Simulation summary

PBE0-D3(BJ)//ωB97X-D3(BJ) gives the gas-phase oxidative addition Ru(CO)3 + N2H4 → Ru(NH2)2(CO)3 (remark: the same calculation in ωB97M-V missed its lab check on activation energies; spin-contaminated; a lower saddle may exist) a ΔH‡ (298 K, singlet path, vs. separated reactants) of -13.7 kJ mol⁻¹.